Crystal  Symmetry  Case  Functional  Remark  Result
YSc3In2N6  C2  neutral Sc vacancy (site 2 of 3), 36-atom cell, from the pure elements  PET-OMat-S (machine-learned potential)  -  formation energy 8.45 eV
Al₃MoTi₄  Cm  neutral Ti antisite on the Al site (next to 3 Al, 2 Mo and 7 Ti), 32-atom simulation cell  DFT (LDA)  -  density of states within about 0.4 eV of the Fermi level 0.928 states/eV per atom
Ga₃InN₂As₂  R3m  (112̄0) surface, film thickness 9.1 Å  PET-MAD-S 1.6 (machine-learned potential)  -  surface energy -0.05 J/m2
ScCrO4  I41/amd  (110) surface, 4.8 Å film  DFT-PBEsol  -  net magnetic moment 0.17 μB/atom
RhNi₇V₈  Imm2  -  PET-OMat-S (machine-learned potential)  doubtful: the cell and its end members may not have kept one structure  energy of mixing from VRh and VNi in the Cmmm structure 4.466 meV/atom
Pd₄WV  P4/mmm  (101) surface, film thickness 10.6 Å  DFT-PBEsol  -  density of states within about 0.2 eV of the Fermi level 0.945 states/eV per atom; spin polarisation near the Fermi level 2.27 %; largest spin moment on one atom 0.588 μB
CaS₂C₂O₆F₆  R3̄  isolated sheet, layer number N = 1  r²SCAN+D3(BJ)  -  formation energy -1.87 eV/atom
Ni₇CaSr₂B₂  C2/m  Pt dopant on a Ni site (6-fold site), 1/21 substitution  DFT (r2SCAN)  -  substitution energy -2.00 eV
Al₂Ag₃Au₃  P6̄2m  Hg dopant on an Au site, 1/9 substitution  DFT (r2SCAN)  -  density of states within about 0.4 eV of the Fermi level 0.219 states/eV per atom
FeTlSe₂  C2/m  (100) surface, film thickness 10.3 Å  DFT (r2SCAN)  not the ground state; doubtful  density of states within about 0.2 eV of the Fermi level 0.712 states/eV per atom
Cu₄Pt  I4/mmm  -  SevenNet-l3i5 (machine-learned potential)  doubtful: it relaxed to a cell whose proportions differ from the given one's by over 8%  lowest optical phonon at the zone centre (negative if imaginary) 89.06 cm⁻¹
PdCu6Zn  P-6m2  -  DFT (r2SCAN)  -  lattice constant a 5.162 Å; lattice constant c 4.221 Å
Sn₄Pt₃La₂Mg  C222  Bi dopant on a Sn site (site 3 of 3), 1/12 substitution  r²SCAN+SOC  -  density of states within about 0.4 eV of the Fermi level 0.356 states/eV per atom
Ti₃Cu₈  C2/m  -  DFT-PBEsol  -  net magnetic moment 0.05 μB/atom
LiSrCuF6  P312  neutral F vacancy, 27-atom cell, from the pure elements  TM  doubtful: it includes the strain energy of another functional's geometry  formation energy 2.24 eV
Cu₆La₂Sr  P6/mmm  -  PET-OMAD-S (machine-learned potential)  doubtful: it relaxed to a cell whose proportions differ from the given one's by over 8%  shear modulus (Hill average) 17.81 GPa; Young's modulus (Hill average) 48.61 GPa; elastic constant C11 104.3 GPa; elastic constant C12 65.43 GPa; elastic constant C13 46.69 GPa; elastic constant C33 56.91 GPa